Computed values

crystal & theory & remark & unrelaxed work of separation [J/m²] & spacing [Å] & work function of the contact [eV] & change of vacuum level on adding the sheet [eV] \\
\hline
Pt(100)/single-layer ZrS$_{3}$ contact & r2SCAN+rVV10 & the sheet didn't stay whole & 2.49 & 2.07 & 5.79 & -0.790 \\